DFT results

compound	space group	system	functional	remark	energy of substitution [eV]
orthorhombic NiFeBaP₂	Imm2	cesium-on-barium substitution, 1 in 6	DFT-PBEsol	-	1.79
tetragonal Bi₂Ca₄O	I4/mmm	arsenic-on-bismuth substitution, 1 in 10	N12	doubtful: it includes the strain energy of another functional's geometry	-0.51
tetragonal BiTi₂	I4/mmm	lead-on-bismuth substitution, 1 in 10	MACE-MPA-0 (machine-learned potential)	-	0.32
trigonal PtRh₂Mg₆	P3̄m1	iridium-on-platinum substitution, 1 in 4	DFT-PBEsol	-	1.13
tetragonal Cu₃Ag₅	P4mm	cadmium-on-copper substitution (site 1 of 3), 1 in 12	r2SCAN+rVV10	doubtful: it includes the strain energy of another functional's geometry	-0.13
orthorhombic Al₂Ag₂Sr	Cmme	germanium-on-aluminum substitution (4-fold site), 1 in 12	DFT-PBEsol	-	-0.03
tetragonal BiCa₈Sb₅	I4̄	tin-on-antimony substitution (site 1 of 2), 1 in 10	SCAN	doubtful: it includes the strain energy of another functional's geometry	1.17
Cr3Ge	Pm-3n	Al substituting for Ge, 1 in 8	PET-MAD-S 1.6 (machine-learned potential)	-	-0.04
powellite (calcium molybdenum oxide)	-	chromium-on-molybdenum substitution, 1 in 4	DFT-PBEsol	doubtful: it relaxed to a cell whose proportions differ from the given one's by over 8%	1.32
chalcopyrite magnesium silicon arsenide	I4̄2d	copper-on-silicon substitution, 1 in 10	N12	-	2.44
tetragonal Cd₇S₅Se₂	I4̄m2	bromine-on-selenium substitution, 1 in 4	DFT-HSE06	-	1.07
M-YTaO4	C2/c	Ru substituting for Ta, 1 in 4	DFT-r2SCAN	-	8.05